1. hexagonal Ni₅Ca (11-20) [P6/mmm]: r2SCAN γ_surf 1.81 J m⁻²
2. monoclinic Sn₂ZnSr [P2₁/m]: r2SCAN net magnetic moment μ 0.00 μB per atom